Simulation summary

[r2SCAN] C1 Zr3 (Pnma): energy of formation = -0.5 eV/atom
[r²SCAN+rVV10] Ac2O2Se (Pnma), (001) surface: ionization energy = 4.5 eV